formula; case; method; remark; result
amorphous In-Ga-Zn oxide (In:Ga:Zn = 2:1:2); "Zn atom (neighbours O at 1.90, 1.95, 2.00 and 2.02 Å; nearest metal Zn at 3.06 Å; 2.7 Å from the defect) at an O vacancy (charge +2; the missing O was bonded to 1 In, 1 Ga and 1 Zn; nearest metals Zn at 2.7 Å, Zn at 2.7 Å, Ga at 2.8 Å, In at 3.1 Å and Ga at 3.6 Å)"; r²SCAN ΔSCF; "not checked against measurements; a learned potential made the glass; includes a lasting rearrangement of the glass; without the cell's charged background, about 0.2 eV higher per unit of positive charge"; Zn 2p chemical shift in binding energy, referenced to the average of all Zn sites in the defect-free film 0.01 eV
a-HfO₂ on a-InGaZn₄O₇; "Zn atom (bonded to 4 O at 1.94 to 2.19 Å; 2.5 Å from the defect's centre; 1.1 Å into the amorphous InGaZn4O7 from the interface) at an O vacancy with added H (charge +3; 1.0 Å into the amorphous HfO2 from the interface) in a stack"; r²SCAN ΔSCF on HSE06 geometries; "atoms' shifts narrowly missed their lab check; one small model of the interface; includes a wider rearrangement of the stack; atoms move off their sites; the passivant doesn't stay bonded at the defect"; Zn 2p binding energy shift with respect to the same atom without the defect 0.67 eV
amorphous In-Ga-Zn oxide (In:Ga:Zn = 1:2:1); "Zn atom (with a share of the trapped electrons; neighbours O at 2.02, 2.06 and 2.14 Å; nearest metal In at 2.59 Å; 3.03 Å from the defect) at an O vacancy holding one H (charge -1; as H on metal; the missing O was bonded to 1 In, 1 Ga and 1 Zn; nearest metals Ga at 1.8 Å, Zn at 2.1 Å, In at 2.6 Å, Zn at 3.0 Å and Ga at 3.2 Å)"; r²SCAN ΔSCF; "not checked against measurements; a learned potential made the glass; it may ionize in a larger cell; metals trap two of the electrons, and in HSE06 such forms are almost never as stable as charge +1; without the cell's charged background, about 0.2 eV higher per unit of positive charge"; Zn 2p chemical shift in binding energy, referenced to the average of all Zn sites in the defect-free film -0.32 eV
amorphous Ga-Zn-O with Ga:Zn = 1:2; "Zn atom (neighbours O at 1.98 and 2.10 Å; H at 1.56 Å; nearest metal Zn at 2.71 Å; 1.56 Å from the defect) at an O vacancy with one H 2.6 Å away (charge -1; as H on metal; the missing O was bonded to 4 Zn; the metals nearest to the vacant site are Zn at 1.5 Å, Zn at 1.6 Å, Zn at 1.8 Å, Zn at 2.1 Å and Zn at 3.5 Å)"; LAK ΔSCF on r²SCAN geometries; "not checked against measurements; a learned potential made the glass; metals trap two of the electrons, and in HSE06 such forms are almost never as stable as charge +1; without the cell's charged background, about 0.2 eV higher per unit of positive charge"; Zn 2p chemical shift in binding energy, referenced to the average of all Zn sites in the defect-free film 0.03 eV
a-InGaZnO₄ at a low density of 4.75 g/cm³; "Zn atom (neighbours O at 1.86, 1.93, 2.05 and 2.08 Å; nearest metal In at 2.84 Å; 2.71 Å from the defect) at an O vacancy (charge +2; the missing O was bonded to 2 Ga and 2 Zn; nearest metals Ga at 1.7 Å, Zn at 2.1 Å, Ga at 2.5 Å, Zn at 2.7 Å and Ga at 3.1 Å)"; r²SCAN ΔSCF; "not checked against measurements; a learned potential made the glass; includes a lasting rearrangement of the glass; without the cell's charged background, about 0.2 eV higher per unit of positive charge"; Zn 2p chemical shift in binding energy, referenced to the average of all Zn sites in the defect-free film 0.25 eV
non-crystalline In–Ga–Zn oxide with [In]:[Ga]:[Zn] = 1:1:4; "Zn atom (neighbours O at 1.92, 1.93, 1.97 and 1.99 Å; nearest metal Ga at 3.14 Å; 2.4 Å from the defect) at interstitial H (charge +1; as a hydroxyl; nearest metals Zn at 2.4 Å, Ga at 2.4 Å, Zn at 2.6 Å, In at 2.7 Å and Ga at 3.3 Å)"; LAK ΔSCF on r²SCAN geometries; "not checked against measurements; a learned potential made the glass; includes a lasting rearrangement of the glass; without the cell's charged background, about 0.2 eV higher per unit of positive charge"; Zn 2p chemical shift in binding energy, referenced to the average of all Zn sites in the defect-free film 0.13 eV
amorphous SiO2 on amorphous InGaZnO4; "Zn atom (bonded to 4 O at 1.93 to 2.18 Å; 5.1 Å from the defect's centre; 2.1 Å into the amorphous SiO2 from the interface) at an O vacancy with added H (charge +3; 3.0 Å into the amorphous InGaZnO4 from the interface) in a stack"; HSE06 ΔSCF; "atoms' shifts narrowly missed their lab check; one small model of the interface; includes a wider rearrangement of the stack; an unsure alignment; atoms move off their sites; the passivant doesn't stay bonded at the defect; includes this model's interface dipole"; ΔE_B(Zn 2p) referenced to the average line position inside the a-InGaZnO₄ layer without the defect 2.62 eV
amorphous In-Zn-O with In:Zn = 5:1; "Zn atom (neighbours O at 2.03, 2.09, 2.10 and 2.15 Å; H at 1.76 Å; nearest metal Zn at 2.79 Å; 1.76 Å from the defect) at interstitial H (charge -1; as H on metal; nearest metals Zn at 1.8 Å, In at 2.0 Å, In at 3.3 Å, In at 3.3 Å and In at 3.4 Å)"; r²SCAN ΔSCF; "not checked against measurements; a learned potential made the glass; usually not the lowest form at this charge; without the cell's charged background, about 0.2 eV higher per unit of positive charge"; Zn 2p chemical shift in binding energy, referenced to the average of all Zn sites in the defect-free film -0.06 eV